First-principles data

With rev-vdW-DF2 on r²SCAN+rVV10 geometries, we obtain for the reaction Zn-O + H2S → Zn-SH + H-O of one molecule with one Zn-O bond in amorphous InGaZnO4 (at the bond with the lowest transition state found) (remark: barely checked against measurements; a learned potential made the glass; probably about 0.2 eV too low, to judge by coupled cluster on molecules; the search is unsure in glasses with a metal; the molecule may have easier ways to react; the attacked bond doesn't fully break; includes the molecule's move from another atom, where it may react more easily) a reaction barrier measured from the molecule's most stable state beside the bond of 0.17 eV.
Calculations on O interstitial migration in VSi2 [P6222] (at the highest saddle for diffusion within the (001) plane, O next to 1 Si and 2 V) with r2SCAN meta-GGA yield a d_min(O-Si) of 1.65 Å, a d_min(O-V) of 1.91 Å, a distance between the O atom and the closest Si site of the perfect lattice of 1.25 Å and an oxygen hopping distance of 1.14 Å.
With r²SCAN+rVV10, we obtain for barium-doped tetragonal HfO2 (space group P42/nmc) with Ba on 6.25% of its cation sites and compensating vacancies on 3.12% of its O sites (clamped to the polar phase's (111) plane at 0% biaxial strain, in its own lowest orientation, one quasi-random Hf30Ba2O62 cell) (remark: this method missed its lab check; the tetragonal cell is distorted, and is tetragonal only on average) a relative energy with respect to the ferroelectric Pca2_1 film of 8.4 meV per formula unit.
Calculations on the gas-phase protolysis SiH2I2 + (CH3)3CNH2 → SiHI2NHC(CH3)3 + H2 with ωB97M-V//ωB97X-D3(BJ) (remark: this method missed its lab check on activation energies) yield a Δ‡H at 298 K (singlet PES, referenced to separated reactants) of 131.6 kJ/mol.
With DFT (PBEsol), we obtain for rock-salt MgO with 2 Al on Mg sites and 1 Mg vacancy in a 16-formula-unit supercell (lowest arrangement found, stress-free, space group I4/mmm, pseudocubic axes a ≤ b ≤ c) (remark: not checked against measurements) a cell parameter a of 4.177 Å, a b lattice parameter of 4.181 Å, a c-axis lattice constant of 4.181 Å and a V per formula unit of 18.25 Å³.
Calculations on Ti on Zn's site in ZnTe [F-43m] (in its lowest form at each charge) with DD-r²SCAN (remark: not checked against measurements) yield a triply degenerate eigenvalue of the elastic dipole tensor (q = 0, > 0 for dilatation of the crystal) of 3.6 eV.
With r2SCAN meta-GGA, we obtain for N on Si's site next to Pt on Si's site in diamond cubic Si [Fd-3m] (net spin 0 μB at charge +1 and 1 μB at charge 0) (remark: one charge is never the lowest (negative U); such values missed their lab check) an emission bandwidth at 0 K for electron capture by a center of charge +1 of 0.06 eV and a free-to-bound emission linewidth at 0 K (hole capture in charge state 0) of 0.11 eV.
With LAK on r²SCAN+rVV10 geometries, we obtain for Si-doped 2H-WSe2 (P63/mmc) with 2.08% of Se sites substituted (6.7×10²⁰ cm⁻³) (bulk layered crystal, periodic array of neutral dopants, at the undoped r2SCAN+rVV10 lattice, no spin-orbit coupling) (remark: not checked against measurements) a calculated centre of gravity of the impurity band in the band gap above the top of the valence band of 0.76 eV, a calculated lower edge of the in-gap impurity band relative to the VBM of 0.70 eV, a calculated in-gap impurity band maximum above the valence band edge of 0.89 eV, an occupancy of the in-gap impurity band of 0.0 %, a Si-projected weight of the in-gap impurity band of 26 % and a proportion of the impurity-induced gap states on the silicon atom's nearest neighbours of 24 %.
With PBE0-D3(BJ)/SMD//B3LYP-D4, we obtain for Si-O bond breaking by HF2⁻(aq) in SiO2 modeled as a SiF3-OSiH3 cluster (6 further explicit waters, etchant at 1 mol/L, associative path) (remark: this method missed its lab check; in ωB97M-V/SMD it lies below a neighboring minimum, so is no barrier from that side) a ΔG‡ for H transfer via TS3 measured from the separated reactants at 25 °C of -29.4 kJ/mol.
With r²SCAN on r²SCAN+rVV10 geometries, we obtain for a surface Ti atom (bonded to 4 O, and to 2 F of the adsorbate; 1.2 Å below the adsorbate-free surface's top heavy atom; Ti-O 1.82 to 2.00 Å, Ti-adsorbate F 1.87 to 2.13 Å) beside reacted MoF6 (split into F4MoO (with O from the slab, on O and Ti) and 2 × F (on Ti)) on TiO2(110) (rutile, clean surface) (coverage 0.87 per nm²) (remark: other products may be lower) a Bader atomic charge q(Ti) in the electronic ground state of 2.36 e.
Calculations on the removal of one surface atom as Ru(g) on N-adsorbed Ru(10-10) (θ = 4.4 N/nm², initially adsorbate-free surface) (0.92 nm² cell) with rev-vdW-DF2//r²SCAN+rVV10 (remark: not checked against measurements; an upper bound; r2SCAN+rVV10's magnetism here may be an artefact) yield a lowest-energy removal cost among the sites examined, any ligands taken off the surface of 8.31 eV.
With r²SCAN+rVV10, we obtain for an isolated W adatom on one Zn layer pseudomorphic with Cu(111) (remark: not checked against measurements; the adatom is metastable, as it's lower once it enters or rearranges the surface; functionals disagree on its spin; the added element's arrangement is assumed) an exchange diffusion barrier with a surface atom of 0.873 eV.